Calculated properties

crystal & space group & method & result \\
\hline
BiAuSnTe$_3$ & No. 11 & HSE06 & calculated direct band gap 1.19 eV; calculated electronic band gap E$_g$ with SOC included 0.56 eV; calculated minimum direct band gap with spin-orbit coupling 0.72 eV \\
Ag$_5$Rh$_2$F$_{12}$ & No. 12 & HSE06 & calculated direct band gap 1.93 eV \\